Computed values

| crystal | symmetry | functional | result |
|---|---|---|---|
| Mn6FeCo5 | Immm | r²SCAN | μ_0M 1.89 T; spin polarization ratio at the Fermi level 88 % |
| InMnTiHf | P4mm | r²SCAN | μ_0M 0.14 T; spin polarization ratio at the Fermi level -23 % |
| Sc4CoRh2Pd | R-3m | r²SCAN | μ_0M 0.099 T; spin polarization ratio at the Fermi level 32 % |
| FeCrZr | Amm2 | r²SCAN | μ_0M 0.23 T; spin polarization ratio at the Fermi level 30 % |
| PbGaNpCl6 | P-31c | r2SCAN+U | μ_0M 0.16 T |
| RuRh2O6 | P42/mnm | r²SCAN | μ_0M 0.005 T; spin polarization ratio at the Fermi level -45 % |
| Fe2Mn2Cr2GeSi | P-4m2 | r²SCAN | μ_0M 0.60 T; spin polarization ratio at the Fermi level -55 % |
| RuCaBN | P4/nmm | r²SCAN | μ_0M 0.13 T; spin polarization ratio at the Fermi level -1 % |
| Ni2Y3 | Cmmm | r²SCAN | μ_0M 0.061 T; spin polarization ratio at the Fermi level -3 % |
| NbNi12Ga3 | P4/mmm | r²SCAN | μ_0M 0.12 T; spin polarization ratio at the Fermi level -66 % |
| AuYCa2 | P4mm | r²SCAN | μ_0M 0.038 T; spin polarization ratio at the Fermi level 41 % |
| CeBi2O4Te | P4/mmm | r2SCAN+U | μ_0M 0.007 T; spin polarization ratio at the Fermi level 80 % |